First-principles data

Calculations on Ga substituting for Al in RuCuAl4 (I422) (1 in 16) with r²SCAN+rVV10 (remark: doubtful: it includes the strain energy of another functional's geometry) yield a substitutional energy of 0.25 eV.
Calculations on the (110) surface of CuInTe2 (I-42d) (8.9 Å film) with DFT (r2SCAN) yield an ionization potential of 4.90 eV.
With DFT (PBEsol), we obtain for the tetragonal MnFePdNi(1 1 0) surface (P4mm) (5.7 Å film) a γ_surf of 2.07 J m-2.
Calculations on the orthorhombic TaW(0 1 0) surface (Cmme) (4.6 Å film) with DFT (r2SCAN) yield an E_vac − EF of 4.70 eV.
Calculations on triclinic Al4B4AsP5Sb2 (P1) with SevenNet-0 (machine-learned potential) yield a Hill-averaged shear modulus GH of 31.92 GPa, an isotropic Young's modulus in the Voigt–Reuss–Hill (VRH) scheme of 85.45 GPa, a Γ-point frequency of the computational cell's topmost phonon branch of 604.6 cm⁻¹ and an energy of mixing ΔE_mix (reference states: Al2B2As3Sb and Al2B2P3Sb, both in space group Cm) of 0.609 meV/atom.
Calculations on S_Se in a sheet of HfSeTe (1 in 12) with DFT (PBEsol) yield an E_vac − EF of 4.78 eV.
Calculations on a 2D sheet of rhombohedral Sn2GeSe6 (R-3) (2 layers) with hybrid DFT (HSE06) yield an ionization potential of 6.31 eV.
Calculations on cubic Pb4SeS3 (Pm-3m) with DFT (PBE) yield a mean atomic volume of 27.8 Å^3/atom.
With DFT (r2SCAN), we obtain for Vac_Mo^0 (site 1 of 4) in trigonal Mo4S7Se (P3m1) (48-atom cell) a cell spin magnetic moment of 1.901 Bohr magnetons and a maximum local spin moment of 0.218 Bohr magnetons.
Calculations on the (110) surface of H4FeO2Cl2 (C2/m) (17.3 Å film) with DFT (r2SCAN) (remark: doubtful: the cell isn't fully relaxed) yield a γ_surf of 0.04 J m-2.
Calculations on FeCoPtNi9 (P3m1) with EAM (force field) yield an incompressibility of 187 GPa.
With DFT (PBEsol), we obtain for a 2D sheet of monoclinic HfZrS4 (C2/m) (1 layer) an electron affinity χ of 5.40 eV.
Calculations on the (11-20) surface of wurtzite GaAs (P63mc) (10.0 Å film) with hybrid DFT (HSE06) yield an electron affinity χ of 3.62 eV. As measured, GaAs (zincblende, F-43m) has an electron affinity of 4.05 eV (298 K).
Calculations on rhombohedral Ag2Al5 (R-3m) with DFT (PBEsol) yield a mean atomic volume of 16.3 Å^3/atom.
Calculations on the (11-20) facet of akimotoite (MgSiO3) (4.8 Å film) with DFT (PBE) yield a γ_surf of 1.18 J m-2.
With DFT (PBE), we obtain for the (001) surface of CdSnO3 (Pnma) (5.6 Å film) an ionization potential of 6.25 eV.